DFT results

compound & space group & theory & result \\
\hline
cubic AlAu6Sr12 & Im-3 & r2SCAN meta-GGA & nearest neighbours (Au–Au) 2.83 Å; nearest neighbours (Sr–Au) 3.09 Å; nearest neighbours (Sr–Al) 3.89 Å \\
C10H10Br2Cl4CuN2 & C2/c & r2SCAN+rVV10 & nearest neighbours (N–H) 1.05 Å; nearest neighbours (H–C) 1.08 Å; nearest neighbours (N–C) 1.34 Å; nearest neighbours (C–Br) 1.87 Å; nearest neighbours (H–Cl) 1.99 Å; nearest neighbours (Cu–Cl) 2.24 Å \\
monoclinic As5FY6 & C2/m & r2SCAN meta-GGA & nearest neighbours (Y–As) 2.81 Å; nearest neighbours (Y–F) 2.92 Å \\
cubic MnZn7 & Fm-3m & r2SCAN meta-GGA & nearest neighbours (Mn–Zn) 2.70 Å; nearest neighbours (Zn–Zn) 2.70 Å \\
trigonal Cs3F2H & P-3m1 & r2SCAN+rVV10 & nearest neighbours (Cs–F) 2.99 Å; nearest neighbours (Cs–H) 3.10 Å \\
orthorhombic IrLa3Si2 & Pnma & r2SCAN meta-GGA & nearest neighbours (Ir–Si) 2.56 Å; nearest neighbours (La–Ir) 2.90 Å; nearest neighbours (La–Si) 3.03 Å \\
orthorhombic GeHfNi & Pnma & r2SCAN meta-GGA & nearest neighbours (Ni–Ge) 2.40 Å; nearest neighbours (Hf–Ge) 2.72 Å \\
triclinic C12H8ClNO5S & P-1 & r2SCAN+rVV10 & nearest neighbours (C–H) 1.08 Å; nearest neighbours (O–N) 1.22 Å; nearest neighbours (C–C) 1.38 Å; nearest neighbours (C–O) 1.40 Å; nearest neighbours (O–S) 1.43 Å; nearest neighbours (C–Cl) 1.74 Å \\
C10H9Cl3IO4S4 & P-1 & r2SCAN+rVV10 & nearest neighbours (C–H) 1.08 Å; nearest neighbours (C–C) 1.35 Å; nearest neighbours (O–Cl) 1.44 Å; nearest neighbours (C–S) 1.72 Å; nearest neighbours (C–Cl) 1.77 Å; nearest neighbours (C–I) 2.08 Å \\
Ca2Cu(Te2O4F2)(TeO3)2 & P-1 & r2SCAN+U & nearest neighbours (Te–O) 1.83 Å; nearest neighbours (Cu–O) 1.93 Å; nearest neighbours (Te–F) 2.03 Å; nearest neighbours (Ca–O) 2.29 Å \\
hexagonal Pd2Sn3Ti3 & P-62m & r2SCAN meta-GGA & nearest neighbours (Pd–Sn) 2.80 Å; nearest neighbours (Ti–Pd) 2.80 Å \\
monoclinic LaO11Ta3Ti & C2 & r2SCAN meta-GGA & nearest neighbours (Ti–O) 1.85 Å; nearest neighbours (Ta–O) 1.90 Å; nearest neighbours (La–O) 2.43 Å \\
tetragonal Ge10Ir4Tb5 & P4/mbm & r2SCAN meta-GGA & nearest neighbours (Ir–Ge) 2.45 Å; nearest neighbours (Ge–Ge) 2.47 Å; nearest neighbours (Tb–Ge) 2.92 Å \\
tetragonal InNi12Zr3 & P4/mmm & r2SCAN meta-GGA & nearest neighbours (Zr–Ni) 2.59 Å; nearest neighbours (Ni–In) 2.62 Å; nearest neighbours (Ni–Ni) 2.62 Å \\
orthorhombic CoCsNpS3 & Cmcm & r2SCAN+rVV10 & nearest neighbours (Co–S) 2.27 Å; nearest neighbours (Np–S) 2.69 Å; nearest neighbours (Cs–S) 3.46 Å \\
Sb2Te3 & Fdd2 & r2SCAN+rVV10 & nearest neighbours (Sb–Te) 2.89 Å \\